antimonyl bromide, freestanding sheet by r2SCAN meta-GGA => electron affinity (EA) 4.7 eV
CaH4MgO4, freestanding sheet, keeping the CaH4CdO4 lattice by HSE03 => electron affinity (EA) 1.2 eV
BiScSeTe2, freestanding sheet by DFT (PBE) => electron affinity (EA) 4.6 eV
HfSn3Se6S2, sheet, -0.75% biaxial strain in its plane by r2SCAN meta-GGA => electron affinity (EA) 5.8 eV